Calculated properties

With r²SCAN+rVV10, we obtain for a (100)-oriented Cd3ZnTe2Se2 surface in Pmn21, no. 31 a surface energy of 0.37 J/m2.

With DFT-r2SCAN, we obtain for a (211)-oriented TiSi15C16 surface in I-43m, no. 217 (remark: may be polar) a surface energy of 3.61 J/m2.

With DFT-r2SCAN, we obtain for a (21-34)-oriented Hf6Rh7As3Te4 surface in R3, no. 146 (remark: may be polar) a surface energy of 1.40 J/m2.

With r²SCAN+rVV10, we obtain for a (201)-oriented NaLiSnTe2 surface in Pnma, no. 62 a surface energy of 0.32 J/m2.

With r²SCAN+U, we obtain for the (010) surface of CuTiO3 in Imm2 (remark: perhaps lowered by a distortion) a surface energy of 0.97 J/m2.

With DFT-r2SCAN, we obtain for the (010) surface of Sr16PdSn7O32 in P2/m a surface energy of 0.79 J/m2.

Calculations on a (116)-oriented magnesium germanium phosphide surface in I-42d, no. 122 with DFT-r2SCAN (remark: may be polar) yield a surface energy of 0.89 J/m2.

Calculations on the (010) surface of CuZnGaO2(SO4) in Cc, no. 9 with DFT-r2SCAN yield a surface energy of 0.61 J/m2.

With r²SCAN+rVV10, we obtain for a (10-18)-oriented In2GeTeSe surface in P3m1, no. 156 (remark: may be polar) a surface energy of 0.59 J/m2.

With r²SCAN+rVV10, we obtain for a (100)-oriented Cs2TeF4 surface in P4/mmm, no. 123 (remark: may be polar) a surface energy of 0.55 J/m2.

Calculations on the (310) surface of Y2MnRh5B2 in P4/mbm with DFT-r2SCAN yield a surface energy of 2.10 J/m2.

Calculations on a (210)-oriented Al2GeSe surface in Pna21, no. 33 with DFT-r2SCAN (remark: may be polar) yield a surface energy of 0.70 J/m2.

With r²SCAN+rVV10, we obtain for a (102)-oriented chalcopyrite lithium indium telluride surface in I-42d, no. 122 a surface energy of 0.45 J/m2.

Calculations on the (01-18) surface of Ta4GeC3 in R-3m with DFT-r2SCAN yield a surface energy of 1.51 J/m2.

With DFT-r2SCAN, we obtain for a (11-1)-oriented hafnium pyrovanadate surface in C2, no. 5 a surface energy of 0.84 J/m2.

With DFT-r2SCAN, we obtain for a (0001)-oriented ScPt9In4 surface in P63/mmc, no. 194 a surface energy of 1.28 J/m2.

Calculations on a (001)-oriented VNi5 surface in P2/m, no. 10 with DFT-r2SCAN yield a surface energy of 1.98 J/m2.

Calculations on the (001) surface of Mg2SnO4 in P4122 with r²SCAN+rVV10 (remark: may be polar) yield a surface energy of 2.20 J/m2.

Calculations on a (101)-oriented Sc2MgCu2 surface in P4/mbm, no. 127 with DFT-r2SCAN yield a surface energy of 1.42 J/m2.

With DFT-r2SCAN, we obtain for a (111)-oriented LT-TiPtGe surface a surface energy of 1.77 J/m2.

Calculations on a (103)-oriented Cs2AuH2 surface in I4/mmm, no. 139 with r²SCAN+rVV10 yield a surface energy of 0.24 J/m2.

Calculations on a (11-21)-oriented Ca3Ga3Ge2SbO14 surface in P321, no. 150 with DFT-PBEsol yield a surface energy of 1.03 J/m2.

Calculations on a (0001)-oriented Al2Cr3N6 surface in P6322, no. 182 with DFT-r2SCAN yield a surface energy of 2.77 J/m2.

Calculations on a (210)-oriented ScSnSbO6 surface in P42nm, no. 102 with DFT-r2SCAN (remark: may be polar) yield a surface energy of 1.59 J/m2.